DFT results

We ran HISS on an O vacancy near the interface of amorphous SiO2 on amorphous InGaZnO4 (5.6 Å into the amorphous SiO2 from interface 2) (remark: one site in one model; the same calculation in HSE06 missed its lab check) and found that its Fermi level above the amorphous InGaZnO4 VBM at which charge states +2 and 0 have equal formation energy is 2.97 eV.